First-principles data

Q: What does PBEsol ΔSCF on r²SCAN+rVV10 geometries give for a surface Al atom (bonded to 3 O, and to I of the adsorbate; 0.6 Å above the adsorbate-free surface's top heavy atom; one of 2 alike) beside reacted SiH2I2 (split into SiH (on O), H (on Al) and 2 × I (on Al)) on bare alpha-Al2O3 (0001) (surface concentration Γ = 0.73 nm⁻²) (remark: its lab check passed, but had no case like this; its calibration, in a metal, may not carry over; other products may be lower)?
A: The core-level Al 2p3/2 binding energy (from the vacuum level of the adsorbate-free surface, calibrated to one measured line) is 78.11 eV.